DFT results

ZrO2 in the antipolar orthorhombic phase, space group Pbca (No. 61), epitaxially strained to the (101) plane of the polar phase at -1% biaxial strain, in its own lowest-energy orientation by r²SCAN+rVV10 => mean Bader net atomic charge on zirconium 2.69 e, mean Bader net atomic charge on oxygen -1.34 e
Sr-substituted m-phase Hf0.5Zr0.5O2 (P21/c) with a Sr cation fraction of 3.12% and a compensating O-vacancy fraction of 1.56%, coherent with the (001) plane of the polar phase at -1% biaxial strain, in its own most stable orientation, one SQS supercell (Zr16Hf15SrO63) by r²SCAN+rVV10 => mean Bader net atomic charge on zirconium 2.67 e